crystal & symmetry & system & method & remark & result \\
\hline
Nb7Mo & P4/mmm & +0.75% biaxial strain in the (110) plane & PET-MAD-S 1.6 (machine-learned potential) & - & ΔE vs. the undeformed cell 0.431 meV per atom; mean in-plane stress σ∥ (positive = tensile) 0.643 GPa \\
Li2RhGa & F-43m & +2.4% biaxial strain in the (001) plane & HSE12s & doubtful & ΔE vs. the undeformed cell 2.260 meV per atom \\
UFe4Si4 & I4/m, #87 & +3.6% (001) biaxial strain, out-of-plane dimension fixed & PET-OMat-S (machine-learned potential) & not the ground state & ΔE vs. the undeformed cell 38.15 meV per atom; mean in-plane stress σ∥ (positive = tensile) 11.16 GPa \\
Mn5CoNi & R3m & +2% biaxial strain in the (0001) plane & MEAM (force field) & - & ΔE vs. the undeformed cell 7.502 meV per atom; mean in-plane stress σ∥ (positive = tensile) 4.725 GPa \\
NbW4Mo2 & Cm & +1.5% biaxial strain in the (001) plane & SevenNet-0 (machine-learned potential) & - & ΔE vs. the undeformed cell 3.856 meV per atom; mean in-plane stress σ∥ (positive = tensile) 2.473 GPa \\
BaNiO2 & Cmcm, #63 & +2.4% (100) biaxial strain & DFT-PBEsol & doubtful: two programs disagree under PBEsol & ΔE vs. the undeformed cell 9.275 meV per atom \\
ordered Mo0.5W0.5Pt2 & C2/m, #12 & +0.8% (100) biaxial strain & PET-MAD-S 1.6 (machine-learned potential) & - & ΔE vs. the undeformed cell 2.927 meV per atom; mean in-plane stress σ∥ (positive = tensile) 3.868 GPa \\
RuCuAl4 & P4/mmm, #123 & +1.5% (001) biaxial strain & MACE-MPA-0 (machine-learned potential) & - & ΔE vs. the undeformed cell 2.362 meV per atom; mean in-plane stress σ∥ (positive = tensile) 1.545 GPa \\
monoclinic AlNbO4 & - & uniaxial [010] strain of +0.8% & DFT-PBEsol & - & ΔE vs. the undeformed cell 0.578 meV per atom; uniaxial stress (tension positive) 2.215 GPa \\
MgPbSSe & P-6m2, #187 & +0.8% (0001) biaxial strain & DFT-PBEsol & - & ΔE vs. the undeformed cell 0.922 meV per atom; mean in-plane stress σ∥ (positive = tensile) 0.835 GPa \\
CoNi4Si10 & C2/m & -3% uniaxial strain along [001], other dimensions held & PET-OMat-S (machine-learned potential) & - & ΔE vs. the undeformed cell 8.629 meV per atom; uniaxial stress (tension positive) -7.322 GPa \\
Pd5Au2Cu & I4/mmm, #139 & uniaxially strained by +2.25% along [100], zero transverse strain & SevenNet-0 (machine-learned potential) & - & ΔE vs. the undeformed cell 4.782 meV per atom; uniaxial stress (tension positive) 4.083 GPa \\